First-principles data

* orthorhombic SrAu₅Ge₂ in Immm: DFT (r2SCAN) calculated energy band gap 0.0 eV
* monoclinic C₄H₈AgNO₄S₂ in P2₁/c: r2SCAN+rVV10 calculated energy band gap 2.7 eV
* monoclinic Bi₅FeTi₃O₁₅ in Cm: hybrid DFT (HSE06) calculated energy band gap 3.6 eV [lab value: Bi5FeTi3O15 (Aurivillius, Cmc21): band gap = 2.1 eV (nanostructured, hydrothermal)]
* orthorhombic BaGeSe₂ in Pmc2₁: hybrid DFT (HSE06) calculated energy band gap 1.3 eV
* rhombohedral Tl₃MgIn₃Br₈ in R3̄m: hybrid DFT (HSE06) calculated energy band gap 2.4 eV
* AuAlSn in P4/nmm: hybrid DFT (HSE06) calculated energy band gap 0.0 eV
* monoclinic SiBiP in Pc: hybrid DFT (HSE06) calculated energy band gap 0.0 eV
* rhombohedral Cs₂U₃HfO₁₂ in R3̄m: hybrid DFT (HSE06) calculated energy band gap 3.7 eV